[LAK] RbCd₂Hg₂As₃ in #115 (remark: doubtful: it includes the strain energy of another functional's geometry): mixing energy relative to RbHg₄As₃ and RbCd₄As₃ in the P4/mmm structure = 68.97 meV atom⁻¹